Computed values

Ag$_{2}$PuCl$_{6}$ (C2/m); PBEsol; mean distance from the Ag site to its 5 nearest neighbours 2.633 Å
Ag$_{2}$Li$_{2}$MoO$_{4}$ (C2/m); PBEsol; mean distance from the Ag site to its 5 nearest neighbours 2.714 Å